{"compound": "CdZn₅SSe₅", "space_group": "Cm, #8", "method": "HSE06 hybrid DFT", "formation energy per atom [eV atom⁻¹]": -0.86}